First-principles data

tetragonal zirconium(IV) silicate (I4₁/amd, No. 141), F substitutional on O, charge 0, spin 1/2, about Cs symmetry, nucleus: Zr with 7 O at 2.06 to 2.28 Å and 1 F at 2.28 Å, 3.91 Å from the atom with the most spin / DD-PBE0 on HSE06 geometries (remark: hardly checked against measurements for such a metal; this charge is never the stable one; much of the isotropic part may be the PAW potential's error; the isotropic part is numerically unsure by about 3 MHz; the orbital term is left out, and may be large; the isotropic part lacks core polarization) / isotropic ⁹¹Zr hyperfine coupling a 7.50 MHz